Computed values

Q: What does r2SCAN meta-GGA give for AsBa2BiZn in P21/m (biaxial ε_∥ = -3%, (010) plane)?
A: The energy relative to the unstrained cell is 12.43 meV/atom and the mean in-plane stress, positive in tension is -1.798 GPa.